Computed values

Task: estimate the HSE06 result for SnSb2Te4 (space group R-3m) (-1% uniaxial strain along [1-100]).
Answer: calculated lowest direct bandgap 0.537 eV

Q: What does HSE06 give for Co2NiSi3P6 (space group C2) (-1.2% biaxial strain in the (010) plane) (remark: doubtful)?
A: The calculated lowest direct bandgap is 0.601 eV.

Q: What does HSE06 give for SrSnS3 (space group C2/m)?
A: The calculated lowest direct bandgap is 1.539 eV.

Task: estimate the rVV10 result for HfZrS2Se2 (space group Cm) (+3% uniaxial strain along [010]).
Answer: calculated lowest direct bandgap 0.707 eV

Q: What does GLLB-SC give for ordered Mg0.25Cd0.75Se (space group P3m1)?
A: The calculated lowest direct bandgap is 1.974 eV.

Task: estimate the HSE06 result for CuAu-ordered Ga0.5Al0.5N (space group P-4m2) (+1.12% shear strain between [100] and [001]).
Answer: calculated lowest direct bandgap 4.169 eV

Q: What does HSE06 give for SrZn2F6 (space group P-31m)?
A: The calculated lowest direct bandgap is 7.359 eV.

Q: What does HSE06 give for Ba2ZrGeO6 (space group Fm-3m) (on the lattice of Ba2ZrSnO6)?
A: The calculated lowest direct bandgap is 4.623 eV.

Task: estimate the DD-r²SCANH result for BaLaO2Cl (space group P4mm).
Answer: calculated lowest direct bandgap 6.083 eV

Task: estimate the HSE06 result for InGa3Sb3As (space group Pmm2) (+0.75% uniaxial strain along [100]).
Answer: calculated lowest direct bandgap 0.246 eV

Task: estimate the r2SCAN result for pseudocubic Si3P4 (space group P-43m).
Answer: calculated lowest direct bandgap 0.734 eV

Task: estimate the HSE06 result for AgCuIn2Te4 (space group I-4) (at 3 GPa).
Answer: calculated lowest direct bandgap 1.152 eV

Task: estimate the PBE0-1/3 result for CsRb3Tl2Ag2Te4 (space group Pm) (on the lattice of CsRb3Tl2In2Te4).
Answer: calculated lowest direct bandgap 2.981 eV

Q: What does HSE06 give for BaTlO6I (space group P312)?
A: The calculated lowest direct bandgap is 3.286 eV.

Q: What does r²SCANh give for InGa4P2As3 (space group R3m) (+2.4% biaxial strain in the (0001) plane)?
A: The calculated lowest direct bandgap is 1.203 eV, the E_strain is 13.52 meV/atom and the avg. in-plane stress (+ = tension) is 3.817 GPa.

Task: estimate the PBEsol result for Zn5Hg2S6Se (space group Imm2).
Answer: calculated lowest direct bandgap 0.497 eV

Q: What does r²SCAN+SOC give for Cu2ZnSiS3Se (space group Cm)?
A: The calculated lowest direct bandgap is 1.435 eV.

Q: What does r²SCAN50 give for ordered Cd0.625Hg0.375S (space group P3m1)?
A: The calculated lowest direct bandgap is 3.672 eV.

Task: estimate the HSE06 result for KNa4CuO2Se (space group P4/mmm) (-1.5% uniaxial strain along [001]).
Answer: calculated lowest direct bandgap 2.986 eV

Q: What does HSE06 give for HgTl2PbBr4 (space group C2/m) (-1.5% biaxial strain in the (010) plane)?
A: The calculated lowest direct bandgap is 2.899 eV.

Q: What does HSE06 give for IrSiSe (space group P21/c) (on the lattice of IrSiTe)?
A: The calculated lowest direct bandgap is 1.594 eV.

Task: estimate the HSE06 result for Cu2HfSe3 (space group C2/m).
Answer: calculated lowest direct bandgap 1.513 eV

Task: estimate the HSE06 result for Y2ScInN4 (space group Pmmm) (at 5 GPa).
Answer: calculated lowest direct bandgap 1.770 eV

Q: What does HISS give for β-As2Te3 (space group R-3m) (+1.6% biaxial strain in the (0001) plane)?
A: The calculated lowest direct bandgap is 0.486 eV.
In experiments on unstrained As2Te3 (monoclinic, C2/m), the band gap is 1.0 eV (0 K).

Q: What does WC give for BeZnSeTe (space group Pmm2) (+3.6% uniaxial strain along [001])?
A: The calculated lowest direct bandgap is 1.287 eV.

Q: What does HSE06 give for YRhTe (space group F-43m) (-2.4% biaxial strain in the (111) plane, other dimensions held)?
A: The calculated lowest direct bandgap is 1.117 eV.

Q: What does LDA give for Bi2ScAlO6 (space group R3)?
A: The calculated lowest direct bandgap is 2.936 eV.

Q: What does GW (G0W0 from HSE06) give for SnSi5 (space group I-4m2)?
A: The calculated lowest direct bandgap is 0.982 eV.

Q: What does DSH give for CsNaAsH (space group P3m1)?
A: The calculated lowest direct bandgap is 2.344 eV.

Q: What does HSE06 give for CdPb2S3 (space group Immm) (on the lattice of MgPb2S3)?
A: The calculated lowest direct bandgap is 1.719 eV.

Q: What does r²SCAN+D3(BJ) give for Ga2AlBP4 (space group R3m) (on the lattice of Ga2AlBAs4)?
A: The calculated lowest direct bandgap is 0.866 eV.

Task: estimate the HISS result for KLaSe2 (space group R-3m).
Answer: calculated lowest direct bandgap 3.786 eV